Task: estimate the detailed balance with unit sticking on r2SCAN+rVV10//rev-vdW-DF2 result for CHICO adsorbed on Ru(0001) (remark: the same calculation in rev-vdW-DF2 missed its lab check on binding energies; some starts fell apart, so it may be short-lived).
Answer: log10 of the rate constant for desorption in s⁻¹ at 200 °C -20.4, log10 of the rate constant for desorption in s⁻¹ at 300 °C -13.6 and log10 of the rate constant for desorption in s⁻¹ at 400 °C -8.9

Task: estimate the detailed balance with unit sticking on r2SCAN+rVV10//rev-vdW-DF2 result for NiF2 adsorbed on Ni/Si-terminated NiSi(010) (axes b < a < c) (remark: the same calculation in rev-vdW-DF2 missed its lab check on binding energies; some starts fell apart, so it may be short-lived).
Answer: log10 of the rate constant for desorption in s⁻¹ at 200 °C -16.2, log10 of the rate constant for desorption in s⁻¹ at 300 °C -10.5 and log10 of the rate constant for desorption in s⁻¹ at 400 °C -6.5

Q: What does detailed balance with unit sticking on rev-vdW-DF2 give for C2H6 adsorbed on N-terminated ε-TaN(10-11) (remark: this method missed its lab check on binding energies)?
A: The log10 of the rate constant for desorption in s⁻¹ at 200 °C is 9.6, the log10 of the rate constant for desorption in s⁻¹ at 300 °C is 10.6 and the log10 of the rate constant for desorption in s⁻¹ at 400 °C is 11.2.

Q: What does detailed balance with unit sticking on RPBE//rev-vdW-DF2 give for the MoOCl₄/Mo(110) adsorption system (remark: the same calculation in rev-vdW-DF2 missed its lab check on binding energies; some starts fell apart, so it may be short-lived)?
A: The log10 of the rate constant for desorption in s⁻¹ at 200 °C is -23.3, the log10 of the rate constant for desorption in s⁻¹ at 300 °C is -16.2 and the log10 of the rate constant for desorption in s⁻¹ at 400 °C is -11.3.

Q: What does detailed balance with unit sticking on rev-vdW-DF2 give for cyclo[C(CH2CH3)(SiI3)CHCHCHCH] adsorbed on Si-terminated IrSi(011) (axes b < a < c) (remark: this method missed its lab check on binding energies)?
A: The log10 of the rate constant for desorption in s⁻¹ at 200 °C is 0.8, the log10 of the rate constant for desorption in s⁻¹ at 300 °C is 4.2 and the log10 of the rate constant for desorption in s⁻¹ at 400 °C is 6.6.

Q: What does detailed balance with unit sticking on optB88-vdW//rev-vdW-DF2 give for SiBr₃Cl on Si-terminated hexagonal MoSi₂(10-11) (remark: the same calculation in rev-vdW-DF2 missed its lab check on binding energies)?
A: The log10 of the rate constant for desorption in s⁻¹ at 200 °C is 10.7, the log10 of the rate constant for desorption in s⁻¹ at 300 °C is 11.7 and the log10 of the rate constant for desorption in s⁻¹ at 400 °C is 12.4.

Task: estimate the detailed balance with unit sticking on rev-vdW-DF2 result for the NHNH/Rh(211) adsorption system (remark: this method missed its lab check on binding energies).
Answer: log10 of the rate constant for desorption in s⁻¹ at 200 °C -9.6, log10 of the rate constant for desorption in s⁻¹ at 300 °C -4.9 and log10 of the rate constant for desorption in s⁻¹ at 400 °C -1.6

Q: What does detailed balance with unit sticking on r2SCAN+rVV10//rev-vdW-DF2 give for the AlHI₂/Cu(111) adsorption system (remark: the same calculation in rev-vdW-DF2 missed its lab check on binding energies)?
A: The log10 of the rate constant for desorption in s⁻¹ at 200 °C is -11.8, the log10 of the rate constant for desorption in s⁻¹ at 300 °C is -6.9 and the log10 of the rate constant for desorption in s⁻¹ at 400 °C is -3.5.